Computed values

amorphous SiO$_2$ slab terminated by 4.1 F per nm², reaction Mo(PhEt)2 → Mo(PhEt)* + PhEt (Mo(PhEt)2 = bis(ethylbenzene)molybdenum), surface cell area 1.45 nm² by r²SCAN+rVV10 (remark: this method missed its lab check on barriers; a lower path may exist; a structure isn't fully relaxed; one patch of a glass that a learned potential made; the products lie above the transition state; the slab has a lower form) -> transition-state level, with the zero of energy at the separated reactants 1.31 eV